Formula & Space group & System & Method & Remark & ²⁹Si isotropic hyperfine coupling constant [MHz] & Anisotropic part b of the silicon-29 hyperfine interaction (where A∥ = a + 2b) [MHz] \\
\hline
diamond cubic Si & No. 227 & bismuth-vacancy complex (BiSi–VSi), charge +1, spin 1, about Cs symmetry, nucleus: Si with 4 Si at 2.36 Å, 5.92 Å from the atom with the most spin, mean of 2 alike & HSE06 & the ground state is unsure; the isotropic part lacks core polarization & -4.61 & -1.11 \\
4H-SiC & No. 186 & substitutional vanadium on the silicon site complexed with a silicon vacancy defect, 4H polytype, charge -2, spin 1/2, on the hexagonal site of Si and the quasi-cubic site of Si, about C1 symmetry, nucleus: Si with 4 C at 1.83 to 1.91 Å, 1.83 Å from the atom with the most spin, the higher in isotropic coupling's size of 2 such & PBEsol on HSE06 geometries & the ground state is unsure; the isotropic part lacks core polarization & 19.6 & 0.57 \\